Calculated properties

With PBE+D3(BJ), we obtain for a sheet of 1T-TiSe2 [P-3m1] (5 layers) a mean nearest-neighbour distance of 2.542 angstrom, a distance between the outermost atomic planes of 26.74 angstrom and an average spacing between adjacent layers of 5.901 angstrom.
With PBE, we obtain for the (110) surface plane of Ta2CuAl [Pmmm] (9.3 Å thick) a mean nearest-neighbour distance of 2.725 angstrom, a film thickness t from the outermost nuclear positions of 7.586 angstrom and a shortest interatomic distance of 2.671 angstrom.
With PBE, we obtain for a nanosheet of ordered GaTe0.5Se0.5 a mean nearest-neighbour distance of 2.536 angstrom, a distance between the outermost atomic planes of 5.163 angstrom, a lattice parameter a of 6.876 angstrom, a mean bond length at the Se site for 3-fold coordination of 2.512 angstrom and a mean bond length at the Te site for 3-fold coordination of 2.691 angstrom.
With PBE, we obtain for a (0001) slab of AuAg3 (~10 Å thick, outermost Ag replaced by Mg) a mean nearest-neighbour distance of 2.884 angstrom, a distance between the outermost atomic planes of 7.412 angstrom and a substituent–host NN distance in the slab of 2.846 angstrom.
With PBEsol, we obtain for the (11-20) surface plane of VMoN2 [P-6m2] (5.6 Å thick) a mean nearest-neighbour distance of 1.969 angstrom, a film thickness t from the outermost nuclear positions of 4.095 angstrom and a shortest interatomic distance of 1.859 angstrom.
Calculations on a (001) slab of IrCo (~9 Å slab cut parallel to {311} of the cubic parent structure, with Al occupying the outermost Ir sites) with PBEsol yield a mean nearest-neighbour distance of 2.438 angstrom, a distance between the outermost atomic planes of 6.999 angstrom and a substituent–host NN distance in the slab of 2.417 angstrom.
With PBE, we obtain for the (010) surface of PtCuAl [Ima2] (13.1 Å film) a mean nearest-neighbour distance of 2.432 angstrom, a film thickness t from the outermost nuclear positions of 11.26 angstrom and a shortest interatomic distance of 2.296 angstrom.
With PBEsol, we obtain for the (11-20) surface plane of NaInS2 [R-3m] (5.7 Å thick) a mean nearest-neighbour distance of 2.560 angstrom, a film thickness t from the outermost nuclear positions of 4.058 angstrom and a shortest interatomic distance of 2.401 angstrom.
Calculations on the (010) surface of FeB-type YNi [Pnma] (4.1 Å film) with PBEsol yield a mean nearest-neighbour distance of 2.454 angstrom, a film thickness t from the outermost nuclear positions of 2.079 angstrom and a shortest interatomic distance of 2.287 angstrom.
Calculations on the (110) surface of PtNiGa2 [P4/mmm] (8.5 Å film) with PBEsol yield a mean nearest-neighbour distance of 2.498 angstrom, a film thickness t from the outermost nuclear positions of 6.694 angstrom and a shortest interatomic distance of 2.405 angstrom.
With PBE, we obtain for the (100) surface of In4AlP5 [Imm2] (8.3 Å film) a mean nearest-neighbour distance of 2.478 angstrom, a film thickness t from the outermost nuclear positions of 6.868 angstrom and a shortest interatomic distance of 2.341 angstrom.
With PBEsol, we obtain for the (0001) surface of corundum-type Ti2O3 [R-3c] (6.9 Å film) a mean nearest-neighbour distance of 1.910 angstrom, a film thickness t from the outermost nuclear positions of 5.533 angstrom and a shortest interatomic distance of 1.818 angstrom.